First-principles data

- tetragonal ZnPd6Ta (space group P4/mmm), (001) facet: the study of adsorption in BEEF-vdW (on RPBE's structures) spread of the adsorption energy of C over BEEF-vdW's ensemble 0.53 eV, spread of the adsorption energy of CH3 over BEEF-vdW's ensemble 0.20 eV, spread of the adsorption energy of C less that of CH3 over BEEF-vdW's ensemble 0.51 eV
- orthorhombic La3As2Se (space group Immm): r²SCAN+rVV10 volume 29.0 Å³ per atom
- triclinic sodium orthosilicate (Na4SiO4) (space group P-1): r²SCAN+rVV10 energy of formation -2.31 eV per atom [experimental value: formation enthalpy = -503.5 kcal/mol (298 K)]
- monoclinic HgCu2SiSeS3 (space group Cm), neutral V_{Cu}, Cu-rich: DFT (r2SCAN) defect formation energy 0.44 eV
- rhombohedral In3Mg2Na3 (space group R-3m): r²SCAN+rVV10 shear modulus 14 GPa, Young's modulus 36 GPa
- orthorhombic MgMn2O9P2 (space group Pnma): r²SCAN+U (remark: the magnetic order is undecided) net moment 0.57 μB per atom
- tetragonal V2MgO4 (space group I41/amd): DFT (r2SCAN) bulk modulus 177 GPa
- hexagonal molybdenum mononitride (MoN) (space group P63/mmc), (10-10) facet: DFT-PBEsol work function 4.87 eV [experimental value: MoN (phase not stated): work function = 5.33 eV (capacitor top electrode material)]